Calculated properties

Q: What does r²SCAN give for Na at the Zr position in zircon (ZrSiO₄)?
A: The nearest-neighbour Na–O distance, charge state -3 is 2.22 Å and the off-center displacement of Na (charge state -3) is 0.00 Å.